Relaxed structures from a DFT study of Mg on Ga's site next to Si on Ga's site in GaAs (F-43m)

They can include metastable forms, forms that only their symmetry keeps from distorting, and reference structures, such as a clean host or a free molecule. Many lattices were held, and may come from another functional. Learned potentials proposed many of the starting structures, and made any amorphous part.

A supercell with the defect (108 As, 106 Ga, 1 Mg and 1 Si atoms), relaxed in r2SCAN:
216
Lattice="0 0 -17.0037 17.0042 0 0 0 -17.0043 0" pbc="T T T"
Ga 5.691 -16.996 -16.969
Ga 14.156 -14.156 -16.974
Ga 11.342 -11.342 -17.002
Ga 16.997 -5.691 -16.969
Mg 2.833 -2.833 -16.99
As 1.381 -15.63 -15.625
As 7.109 -15.564 -15.585
As 12.741 -15.584 -15.585
As 4.237 -12.767 -15.588
As 9.923 -12.746 -15.585
As 15.584 -12.741 -15.585
As 1.418 -9.916 -15.587
As 7.081 -9.922 -15.588
As 12.746 -9.923 -15.585
As 4.25 -7.076 -15.589
As 9.922 -7.081 -15.588
As 15.565 -7.109 -15.585
As 7.076 -4.25 -15.589
As 12.767 -4.237 -15.588
As 9.916 -1.417 -15.587
As 15.63 -1.381 -15.625
As 1.375 -4.31 -15.546
As 4.31 -1.375 -15.546
Ga 8.503 -17.002 -14.165
Ga 14.177 -16.979 -14.178
Ga 5.67 -14.172 -14.17
Ga 11.328 -14.163 -14.161
Ga 16.979 -14.177 -14.178
Ga 2.831 -11.336 -14.172
Ga 8.498 -11.332 -14.169
Ga 14.163 -11.328 -14.161
Ga 5.662 -8.496 -14.176
Ga 11.333 -8.498 -14.169
Ga 17.002 -8.503 -14.165
Ga 2.809 -5.683 -14.157
Ga 8.496 -5.662 -14.177
Ga 14.172 -5.67 -14.17
Ga 0.028 -2.867 -14.165
Ga 5.683 -2.809 -14.157
Ga 11.337 -2.831 -14.173
Ga 2.867 -0.028 -14.165
As 4.237 -15.571 -12.75
As 1.415 -12.766 -12.766
As 7.084 -12.752 -12.753
As 4.25 -9.92 -12.754
As 9.917 -9.917 -12.753
As 7.083 -7.083 -12.756
As 12.752 -7.084 -12.753
As 4.251 -4.251 -12.762
As 9.92 -4.25 -12.755
As 15.571 -4.237 -12.751
As 1.42 -1.42 -12.754
As 12.766 -1.415 -12.766
As 9.92 -15.586 -12.75
As 15.588 -15.587 -12.744
As 12.752 -12.751 -12.75
As 15.586 -9.92 -12.75
As 1.417 -7.104 -12.734
As 7.104 -1.417 -12.734
Ga 11.345 -17.002 -11.343
Ga 2.833 -14.163 -11.327
Ga 8.5 -14.17 -11.334
Ga 14.166 -14.166 -11.33
Ga 5.668 -11.335 -11.337
Ga 11.333 -11.333 -11.334
Ga 17.002 -11.344 -11.343
Ga 2.832 -8.514 -11.324
Ga 8.499 -8.499 -11.339
Ga 14.17 -8.5 -11.334
Ga 0 -5.663 -11.343
Ga 5.663 -5.663 -11.341
Ga 11.335 -5.668 -11.337
Ga 2.842 -2.842 -11.338
Ga 8.514 -2.832 -11.324
Ga 14.163 -2.833 -11.327
Ga 0.008 -0.007 -11.334
Ga 5.663 -0.001 -11.343
As 1.417 -15.587 -9.918
As 7.082 -15.587 -9.921
As 12.753 -15.587 -9.918
As 4.251 -12.75 -9.917
As 9.918 -12.753 -9.918
As 15.587 -12.753 -9.918
As 1.413 -9.928 -9.917
As 7.085 -9.918 -9.921
As 12.753 -9.918 -9.918
As 4.251 -7.085 -9.919
As 9.918 -7.085 -9.921
As 15.587 -7.082 -9.921
As 1.417 -4.251 -9.92
As 7.085 -4.251 -9.919
As 12.75 -4.251 -9.917
As 4.251 -1.417 -9.92
As 9.928 -1.413 -9.917
As 15.587 -1.417 -9.918
Ga 0 -14.171 -8.503
Ga 5.669 -14.172 -8.501
Ga 11.335 -14.17 -8.5
Ga 2.834 -11.337 -8.504
Ga 8.501 -11.335 -8.502
Ga 14.17 -11.335 -8.5
Ga 0 -8.5 -8.5
Ga 5.669 -8.501 -8.505
Ga 11.335 -8.501 -8.502
Ga 2.834 -5.668 -8.5
Ga 8.501 -5.669 -8.505
Ga 14.172 -5.669 -8.502
Ga 0.002 -2.836 -8.502
Ga 5.668 -2.834 -8.5
Ga 11.337 -2.834 -8.504
Ga 2.836 -0.002 -8.502
Ga 8.5 0 -8.5
Ga 14.171 0 -8.503
As 4.252 -15.588 -7.085
As 9.921 -15.588 -7.081
As 15.586 -15.586 -7.088
As 7.086 -12.754 -7.086
As 12.754 -12.754 -7.084
As 1.414 -12.749 -7.09
As 4.253 -9.924 -7.092
As 9.919 -9.919 -7.086
As 15.588 -9.922 -7.081
As 1.414 -7.08 -7.08
As 7.086 -7.086 -7.088
As 12.754 -7.086 -7.086
As 9.924 -4.253 -7.092
As 15.588 -4.252 -7.085
As 4.249 -4.249 -7.081
As 1.418 -1.418 -7.085
As 7.08 -1.415 -7.08
As 12.749 -1.414 -7.09
Ga 2.84 -14.155 -5.684
Ga 8.501 -14.173 -5.667
Ga 14.172 -14.172 -5.669
Ga 0.002 -11.341 -5.661
Ga 5.671 -11.336 -5.67
Ga 11.336 -11.336 -5.668
Ga 2.836 -8.512 -5.681
Ga 8.502 -8.502 -5.67
Ga 14.173 -8.501 -5.667
Ga 0.005 -5.653 -5.651
Ga 5.671 -5.671 -5.669
Ga 11.336 -5.671 -5.67
Ga 2.832 -2.832 -5.655
Ga 8.512 -2.836 -5.681
Ga 14.155 -2.84 -5.684
Ga -0.001 0.001 -5.678
Ga 5.653 -0.005 -5.651
Ga 11.341 -0.002 -5.661
As 1.418 -15.569 -4.277
As 4.253 -12.752 -4.253
As 9.92 -12.755 -4.251
As 1.416 -9.918 -4.252
As 7.087 -9.921 -4.253
As 12.755 -9.92 -4.251
As 4.251 -7.104 -4.271
As 9.921 -7.087 -4.253
As 7.104 -4.251 -4.271
As 12.752 -4.253 -4.253
As 9.918 -1.416 -4.253
As 15.569 -1.418 -4.277
As 7.084 -15.589 -4.25
As 12.763 -15.585 -4.241
As 15.585 -12.763 -4.241
As 15.589 -7.084 -4.25
As 1.42 -4.235 -4.221
As 4.234 -1.42 -4.221
Ga 2.806 -16.965 -2.834
Ga 0.027 -14.168 -2.836
Ga 5.67 -14.17 -2.834
Ga 11.334 -14.173 -2.833
Ga 2.841 -11.327 -2.841
Ga 8.503 -11.336 -2.835
Ga 14.173 -11.334 -2.833
Ga 0.007 -8.495 -2.829
Ga 5.672 -8.502 -2.837
Ga 11.337 -8.503 -2.835
Ga 2.868 -5.68 -2.84
Ga 8.502 -5.672 -2.837
Ga 14.17 -5.67 -2.834
Ga 5.68 -2.868 -2.84
Ga 11.327 -2.841 -2.841
Ga 16.964 -2.806 -2.835
Ga 8.495 -0.007 -2.829
Ga 14.168 -0.027 -2.836
As 4.289 -4.289 -1.467
As 4.263 -15.595 -1.415
As 9.916 -15.586 -1.419
As 15.594 -15.594 -1.383
As 7.086 -12.752 -1.418
As 12.758 -12.758 -1.42
As 1.418 -12.743 -1.418
As 4.251 -9.917 -1.417
As 9.928 -9.928 -1.418
As 15.586 -9.917 -1.419
As 1.419 -7.078 -1.417
As 7.099 -7.099 -1.417
As 12.752 -7.086 -1.418
As 9.917 -4.251 -1.417
As 15.594 -4.263 -1.415
As 7.078 -1.419 -1.417
As 12.743 -1.418 -1.419
As 1.324 -1.324 -1.418
Si 16.984 -16.984 -0.029
Ga 2.833 -14.179 -0.031
Ga 8.513 -14.158 0.001
Ga 0 -11.325 0
Ga 5.66 -11.343 -0.002
Ga 2.836 -8.493 0
Ga 8.512 -8.512 -0.002
Ga 14.158 -8.513 0.001
Ga 5.671 -5.671 -0.03
Ga 11.343 -5.66 -0.002
Ga 8.493 -2.835 0
Ga 14.179 -2.833 -0.032
Ga 11.324 0 0
